First-principles data

compound, system, theory, remark, core-level Y 3d5/2 binding-energy shift (relative to the substrate's own line) [eV]
F-terminated bixbyite Y2O3(111) (9.3 F nm⁻²), surface Y atom (bonded to 3 O and 3 F; 1.0 Å below the surface's top heavy atom; one of 2 alike), HSE06 ΔSCF on r2SCAN+rVV10 geometries, "its lab check passed, but had no case like this; one of several forms of this termination; less sure for a transition metal in a compound", 1.73